Computed values

Hg₃Cd₂SeTe₄ in Cm by DFT-r2SCAN -> ΔH_f -0.4 eV/atom
TaVN₂ in Imm2, (100) facet, film thickness 7.1 Å by r²SCAN+rVV10 -> D(E) averaged from about 0.2 eV below to about 0.2 eV above E_F 0.592 states/eV per atom
4H-SiC in P63mc, (10-10) surface, 5.3 Å film, hydrogen-capped by DFT-PBE -> CBM depth below vacuum 2.0 eV
Hf₂ZrS₂Se₄ in Cm, ultrathin sheet, 1-layer by SevenNet-0+D3(BJ) (machine-learned potential) -> ΔH_f -1.4 eV/atom